## wurtzite GaN in P6$_{3}$mc, hexagonal, substitutional In on the Ga site next to substitutional Mn on the Ga site (InGa–MnGa), charge +2, spin 1, about C1 symmetry, nucleus: Ga with 4 N at 1.92 to 2.04 Å, 3.24 Å from the atom with the most spin, mean of 2 alike
PBEsol on HSE06 geometries results
remark: the isotropic part lacks core polarization
Fermi contact term for ⁶⁹Ga: 25.6 MHz
dipolar hyperfine coupling T(⁶⁹Ga) (A∥ = A$_{iso}$ + 2T): 2.53 MHz

## β-Ga$_{2}$O$_{3}$, substitutional Be on the Ga site next to the Li interstitial ($\mathrm{Be_{Ga}}$–$\mathrm{Li_{i}}$), charge +1, spin 1/2, on the Ga site with 4 O at a mean 1.84 Å, about Cs symmetry, nucleus: Ga with 6 O at 1.91 to 2.08 Å, 2.08 Å from the atom with the most spin, mean of 2 alike
PBEsol on HSE06 geometries results
remark: the isotropic part lacks core polarization
Fermi contact term for ⁶⁹Ga: -55.8 MHz
dipolar hyperfine coupling T(⁶⁹Ga) (A∥ = A$_{iso}$ + 2T): 0.23 MHz

## zinc-blende GaAs in F$\bar{4}$3m, cubic, substitutional Si on the As site next to substitutional Si on the As site (SiAs–SiAs), charge -1, spin 1/2, about C2v symmetry, nucleus: Ga with 1 Si at 2.38 Å and 3 As at 2.46 to 2.48 Å, 2.38 Å from the atom with the most spin, mean of 4 alike
DD-PBE0 on HSE06 geometries results
remark: probably depends on the cell's size; the isotropic part lacks core polarization
Fermi contact term for ⁶⁹Ga: -21.7 MHz
dipolar hyperfine coupling T(⁶⁹Ga) (A∥ = A$_{iso}$ + 2T): -0.55 MHz